According to harmonic transition-state theory on RPBE//rev-vdW-DF2, the elementary step O3* → O2* + O* on O-covered Ru(10-15) with 8.9 preadsorbed O atoms per nm² (cell cross-section 1.35 nm^2) (remark: the layer rearranges into a higher form than its reference, and a lower one may exist; the search may have missed a lower arrangement of the layer; the barrier may be far too high, as the top wasn't joined to the reactant; any barrier to entering the layer is left out; no saddle, as the path falls straight to the products) has a base-10 logarithm of the reaction probability per incident gas molecule at 300 °C, if not blocked by the layer of 0.0.